crystal  symmetry  system  theory  remark  result
Y4N3  #166  (11-20) slab, film thickness 8.6 Å  HSE06  -  DOS near EF (about ±0.2 eV) 0.521 states/eV per atom
Ta8Pd  #139  (100) slab, film thickness 14.4 Å  PBEsol  -  DOS near EF (about ±0.2 eV) 0.975 states/eV per atom
Mg5Au4Ge  #123  -  r²SCAN  -  DOS near EF (about ±0.2 eV) 0.258 states/eV per atom
Zr2TaMoC4  #160  (11-20) slab, film thickness 6.4 Å  HISS  -  DOS near EF (about ±0.2 eV) 0.285 states/eV per atom
ScRhCuAl  F-43m  (110) surface, 8.7 Å film  SG4  -  DOS near EF (about ±0.2 eV) 0.613 states/eV per atom
heazlewoodite-type Ni3Se2  -  -  PBEsol  -  DOS near EF (about ±0.2 eV) 0.407 states/eV per atom
Pt8Pd  #139  -  BEEF-vdW  -  DOS near EF (about ±0.2 eV) 1.878 states/eV per atom
ordered Hf0.5Zr0.5Ag  -  slab model of the (110) surface, t ≈ 7 Å, outermost Zr atoms replaced with Ti  PBEsol  -  DOS near EF (about ±0.2 eV) 0.827 states/eV per atom; spin polarization near the Fermi level 13.00 %; largest atomic spin magnetic moment 0.956 μB
NbRu3  -  (0001) film, about 9 Å thick, with Pt for the outermost Ru  LDA (VWN)  doubtful  DOS near EF (about ±0.2 eV) 0.722 states/eV per atom
Sc2RhGeSi  #12  (010) slab, film thickness 8.0 Å  vdW-DF3-opt1  -  DOS near EF (about ±0.2 eV) 0.876 states/eV per atom
CaMg5Ag2  #71  (010) slab, film thickness 4.3 Å  r²SCAN+D3(BJ)-ATM  -  DOS near EF (about ±0.2 eV) 0.778 states/eV per atom
TiNb2Ga2  #127  -  optB88-vdW  -  DOS near EF (about ±0.2 eV) 0.806 states/eV per atom
IrAl2  #189  (10-10) slab, film thickness 6.1 Å  TM  doubtful  DOS near EF (about ±0.2 eV) 0.482 states/eV per atom
Zn7Al  #139  (100) slab, film thickness 5.8 Å  HSE06  doubtful  DOS near EF (about ±0.2 eV) 0.305 states/eV per atom
Y6Al2C  #225  -  r²SCAN+SOC  -  DOS near EF (about ±0.2 eV) 0.672 states/eV per atom
YPd2Zn4  #136  (100) slab, film thickness 3.7 Å  r²SCAN+D3(BJ)-ATM  doubtful  DOS near EF (about ±0.2 eV) 0.589 states/eV per atom